Task: estimate the rev-vdW-DF2 result for adsorbed Al(C$_{2}$H$_{5}$)F$_{2}$ on Al-terminated Al$_{3}$Ti(110) (remark: this method missed its lab check).
Answer: adsorption energy, with more negative values meaning stronger binding -1.92 eV and formation energy relative to Al(s), CH$_{4}$(g), HF(g) and H$_{2}$(g) -3.18 eV

Task: estimate the r²SCAN+rVV10//rev-vdW-DF2 result for cyclo[CH(SiI3)CHCHCHCH] adsorbed on Ni/Si-terminated NiSi(010) (axes b < a < c) (remark: the same calculation in rev-vdW-DF2 missed its lab check).
Answer: adsorption energy, with more negative values meaning stronger binding -2.98 eV and energy of formation from HI(g), SiH$_{4}$(g), CH$_{4}$(g) and H$_{2}$(g) 1.51 eV

Task: estimate the ωB97M-V//r²SCAN+rVV10 result for BCl3 adsorbed on Si(111), with one Cl on each top Si atom (coverage 0.87 per nm², intact) (remark: not checked against measurements).
Answer: E$_{ad}$ (negative values indicate attraction to the surface) -0.32 eV

Task: estimate the ωB97M-V//r²SCAN+rVV10 result for (3-aminopropyl)triethoxysilane adsorbed on amorphous SiO2 with 2.1 OSiMe3 and 2.1 OH per nm² (undissociated, 0.69 molecules/nm²) (remark: not checked against measurements; distant slab atoms move, so it may depend on the cell's size; one small patch, and a learned potential made the glass; the surface is metastable, as it has a lower form).
Answer: E$_{ad}$ (negative values indicate attraction to the surface) -1.34 eV

Task: estimate the rev-vdW-DF2//r²SCAN+rVV10 result for PCl3 adsorbed on β-Si3N4(0001) with 6.0 NH2 and 6.0 NH per nm² (coverage 0.67 per nm², intact) (remark: not checked against measurements).
Answer: E$_{ad}$ (negative values indicate attraction to the surface) -0.72 eV

Task: estimate the HSE06-D3//r²SCAN+rVV10 result for NH$_{2}$ adsorbed at the fluorinated (10$\bar{1}$0) face of wurtzite ZnO, 11.9 F per square nanometre (undissociated, 0.75 molecules/nm²) (remark: not checked against measurements; the program warned about an electronic state; the gap nearly closes, so it's sensitive to the cell and method; the surface is metastable, as it has a lower form; a bond of the surface opens).
Answer: E$_{ad}$ (negative values indicate attraction to the surface) -0.18 eV

Task: estimate the rev-vdW-DF2 result for Al(dmap)(CH3)2 adsorbed on Al-terminated θ-CuAl2(001) precovered with 10.9 O per nm² (1.83 nm² cell, dmap: 1-dimethylamino-2-propoxide) (remark: this method missed its lab check on clean surfaces; the surface itself rearranges; the layer rearranges into a lower form than its reference).
Answer: adsorption energy, with more negative values meaning stronger binding -2.90 eV and adsorption energy difference from the bare surface (positive if weaker) -1.25 eV

Task: estimate the r²SCAN+rVV10 result for trisilylamine adsorbed on hydroxylated α-Al2O3(0001), with 15.3 bridging OH per nm² (coverage 0.73 per nm², intact) (remark: not checked against measurements).
Answer: E$_{ad}$ (negative values indicate attraction to the surface) -0.58 eV

Q: What does r²SCAN+rVV10//rev-vdW-DF2 give for NO adsorbed on a (0001) ruthenium surface already carrying 1.9 ethylcyclopentadienyl ligands per square nanometer (surface cell area 1.59 nm²) (remark: the same calculation in rev-vdW-DF2 missed its lab check on clean surfaces)?
A: The adsorption energy, with more negative values meaning stronger binding is -3.00 eV.

Q: What does ωB97M-V//r²SCAN+rVV10 give for atomic H adsorbed on fluorinated monoclinic HfO2(001), with 7.6 bridging F per nm² (coverage 0.95 per nm²) (remark: not checked against measurements; one of several forms of this termination; the surface is metastable, as it has a lower form)?
A: The E$_{ad}$ (negative values indicate attraction to the surface) is -0.59 eV and the adsorption energy per half H$_{2}$ molecule consumed, free H$_{2}$ as reference is 1.76 eV.

Task: estimate the r²SCAN+rVV10 result for SiH3(NEt2) adsorbed on bare cubic TaN(100), distorted (undissociated, 0.65 molecules/nm²) (remark: this method missed its lab check; the thin slab distorts; the surface is metastable, as it has a lower form; at best metastable, as a reacted form is lower in r2SCAN+rVV10).
Answer: E$_{ad}$ (negative values indicate attraction to the surface) -2.34 eV

Task: estimate the optB88-vdW//rev-vdW-DF2 result for TiCl$_{3}$ adsorbed on the Si-terminated C54 TiSi$_{2}$(111) surface (remark: the same calculation in rev-vdW-DF2 missed its lab check).
Answer: adsorption energy, with more negative values meaning stronger binding -1.98 eV and formation energy referenced to solid Ti and gas-phase HCl and H$_{2}$ -4.90 eV